Calculated properties

* F_O in amorphous In-Ga-Zn-O (In:Ga:Zn = 3:1:2), O site originally coordinated by Ga (1.90 Å) and two In (2.04, 2.20 Å), EF at the CBM, referenced to ½F2 and ½O2: HSE06 (relaxed in HSE06) (remark: a learned potential made the glass; not checked against measurements; one site in one model) energy required to form the defect in charge state +1 -1.46 eV, energy required to form the defect in charge state -1 0.35 eV
* HfO2 (polar orthorhombic, No. 29) doped with In and Ta on 3.12% and 3.12% of the cation sites respectively, σ = 0, Hf30InTaO64 SQS (one configuration), homogeneous P reversal through Pbcm, O anions traversing the metal planes: DFT (LDA) (remark: the same calculation in r2SCAN+rVV10 missed its lab check; real films switch at far lower fields) ideal coercive field from the steepest point of the switching energy profile, forward 19.5 MV/cm, Ec,int from the path's maximum slope, backward direction 20.7 MV/cm
* the aqueous cleavage of the Si-N bond of Si(NH2)3-N(SiH3)2 (a cluster model of silicon nitride) by F⁻, 3 further explicit waters, etchant at 1 mol/L, associative path: ωB97M-V/SMD//B3LYP-D4 (remark: this method missed its lab check) Eel(reactant complex) − Eel(separated reactants) -37.4 kJ/mol, electronic energy of TS1 (Si–F bond formation) relative to the isolated reactants -20.2 kJ/mol, electronic energy of the intermediate (IM, adduct) relative to the separated-reactant asymptote -38.6 kJ/mol, electronic energy of the second saddle point (Si-N breaking) relative to the separated-reactant asymptote 14.7 kJ/mol, ΔEel(separated reactants → product complex) -60.5 kJ/mol
* a (001) superlattice of rutile TiO2 and GeO2, 2 and 1 cation planes in turn, stress-free, space group P21/c: DD-PBE0 on r²SCAN+rVV10 geometries (remark: not checked against measurements) calculated energy band gap 2.77 eV
* amorphous HfO2 with 6.7 OH per nm², C atom (bonded to 2 H and 2 C; one of 2 alike) of intact adsorbed trimethyl(pyrrolidino)silane, coverage 0.84 per nm²: PBEsol ΔSCF on r²SCAN+rVV10 geometries (remark: its lab check passed, but had no case like this; one small patch, and a learned potential made the glass) BE(C 1s) relative to E_vac of the surface prior to adsorption (single-line experimental calibration) 289.50 eV
* amorphous oxide with a metal composition of In:Ga:Zn = 10:1:1, O atom (bonded to 3 In and 1 Zn at 2.01 to 2.16 Å), defect-free, melt-quenched sample 1: r²SCAN with semicore states (remark: such values missed their lab check; a learned potential made the glass) ¹⁷O quadrupolar coupling constant C_Q 3.08 MHz
* reaction Ir(acac)3* + H* → Ir(acac)2* + Hacac* on Al/Ir-terminated IrAl(110), Hacac: acetylacetone (enol), acac: acetylacetonate: r²SCAN+rVV10//rev-vdW-DF2 (remark: this method puts whole depositions too far uphill) ΔrE for separately adsorbed species -2.05 eV
* aqueous cleavage of the As-O bond of As(OH)2-OAs(OH)2 (a cluster model of the native oxide of a III-V compound of As) by water, in neat water with 3 additional explicit waters, associative route: ωB97M-V/C-PCM//B3LYP-D4 (remark: this method missed its lab check; in ωB97M-V/SMD it lies below a neighboring minimum, so is no barrier from that side) ΔG‡(TS1) vs. separated reactants (As–O formation, 25 °C) 85.8 kJ/mol
* amorphous In-Ga oxide (In:Ga = 3:1), O atom (bonded to 2 In and 1 Ga; to 3 In and 1 Ga without the defect; 3.07 Å from the defect) at an O vacancy holding one H (charge -1; as H on metal; the missing O was bonded to 2 In and 1 Ga; nearest metals In at 2.0 Å, In at 2.0 Å, In at 3.4 Å, In at 3.4 Å and In at 3.5 Å): LAK on r²SCAN geometries (remark: such values missed their lab check; a learned potential made the glass; metals trap two of the electrons, and in HSE06 such forms are almost never as stable as charge +1) ¹⁷O quadrupolar coupling constant C_Q 3.67 MHz
* bare NiSi(010), in the setting Pnma, whose b is the shortest axis, Cl atom (bonded to W, and to Si of the surface; one of 2 alike) of intact adsorbed WOCl4, coverage 0.89 per nm²: RPBE ΔSCF on r²SCAN+rVV10 geometries (remark: not checked against measurements; the thin slab distorts; the surface is metastable, as it has a lower form; at best metastable, as a reacted form is lower) Cl 2p3/2 BE shift (after adding the work function of the surface without adsorbates, reference: Cl attached to W in WOCl4 vapor) -2.21 eV
* the reaction Zn(C2H5)2* → Zn(C2H5)* + C2H5* on Mo(110): r²SCAN+rVV10//rev-vdW-DF2 (remark: this method puts whole depositions too far uphill) ΔrE for separately adsorbed species -0.85 eV
* Si, Ge_Si–V_Si complex, lowest-energy structure on the migration pathway: hybrid DFT (HSE06) (remark: a rival form or path lies close; the same calculation in r2SCAN missed its lab check) defect relaxation volume for q = 0 -20.4 Å3